Ir2LiSi (Fm-3m); r²SCAN with the coupling to phonons; r2SCAN Sommerfeld coefficient: 2.11 mJ/(mol K²)
Si3Te2Th4 (P-3m1); r²SCAN with the coupling to phonons; r2SCAN Sommerfeld coefficient: 11.89 mJ/(mol K²)